Computed values

1. LuGa2AlO6 (Cm): DFT (PBE) formation energy -2.46 eV atom⁻¹
2. Si3GeO8 (C2): DFT-LDA (remark: doubtful: it includes the strain energy of another functional's geometry) formation energy -2.81 eV atom⁻¹
3. diiron phosphide (Pnma): vdW-DF-C09 (remark: doubtful: it includes the strain energy of another functional's geometry) formation energy -0.52 eV atom⁻¹; vs experiment: Fe2P (P-62m): formation enthalpy -161 kJ/mol (298 K)
4. Li6MgCl8 (Fm-3m): r2SCAN meta-GGA formation energy -2.08 eV atom⁻¹
5. CoNiAl (F-43m): SevenNet-0 (machine-learned potential) formation energy -0.01 eV atom⁻¹
6. LaTiNO2 (Pmma): MS2 (remark: doubtful: it includes the strain energy of another functional's geometry) formation energy -2.87 eV atom⁻¹
7. zinc-blende tin monosulfide: DFT (PBE) formation energy -0.18 eV atom⁻¹; vs experiment: SnS (Pnma): formation enthalpy -105 kJ/mol
8. Tl6AsSbO6 (Cm): r2SCAN meta-GGA (remark: doubtful: it includes the strain energy of another functional's geometry) formation energy -0.93 eV atom⁻¹
9. Zn3CdS2Te2 (P4/mmm): DFT (PBE) formation energy -0.20 eV atom⁻¹
10. Zr3WMo2N6 (P3m1): DFT (PBE) formation energy -0.78 eV atom⁻¹
11. SnGe4 (I-4m2): SevenNet-l3i5 (machine-learned potential) formation energy 0.02 eV atom⁻¹
12. CaVO2Se (Amm2): DFT (PBE) formation energy -1.95 eV atom⁻¹
13. ordered MoS0.5Se1.5 (P-3m1), P-3m1 ordering, 20% unlike pairs: rev-vdW-DF2 (remark: doubtful: it includes the strain energy of another functional's geometry) formation energy -0.72 eV atom⁻¹
14. Pr2Ni17Si9 (Fmmm): DFT (PBE) formation energy -0.59 eV atom⁻¹
15. GeSi5C6 (P31m): DFT (PBE) formation energy -0.16 eV atom⁻¹
16. WPI (P-6m2): optB88-vdW formation energy 0.20 eV atom⁻¹
17. cubic SbRb3: BLYP formation energy -0.51 eV atom⁻¹
18. Sc2YAlO6 (P-6m2): SevenNet-l3i5 (machine-learned potential) formation energy -3.20 eV atom⁻¹
19. La2Fe2Zn3Sn (Cmcm): DFT (PBE) formation energy -0.18 eV atom⁻¹
20. L10 iron palladium (P4/mmm), spin-polarized, FM: r2SCAN meta-GGA (remark: doubtful: it includes the strain energy of another functional's geometry) formation energy -0.11 eV atom⁻¹
21. SbTaS4 (Cm): vdW-DF-cx (remark: doubtful: it includes the strain energy of another functional's geometry) formation energy -0.63 eV atom⁻¹
22. Li2AuSn (F-43m): PET-MAD-S 1.6 (machine-learned potential) formation energy -0.55 eV atom⁻¹
23. Ba2HfMnO6 (P4/mmm): PBE+U formation energy -3.11 eV atom⁻¹
24. VZn3 (Pm-3m): SevenNet-l3i5 (machine-learned potential) formation energy -0.05 eV atom⁻¹